Simulation summary

A C atom (in a molecule with no bond to the surface; bonded to O and 2 C) of intact adsorbed acetone on a-SiO2 functionalized with OH at 4.1 groups/nm² (surface coverage 0.69 nm⁻²) was studied in r²SCAN ΔSCF on r²SCAN+rVV10 geometries (remark: not checked against measurements; one small patch, and a learned potential made the glass; the surface is metastable, as it has a lower form; at best metastable, as a reacted form is lower; less sure, as electrons probably drifted into a level that the hole pulls down), where its core-level C 1s binding-energy shift (relative to C bonded to O and 2 C in gaseous acetone) equals 0.54 eV and its final-state (screening) part of the C 1s shift (relative to C bonded to O and 2 C in gaseous acetone) equals -0.93 eV.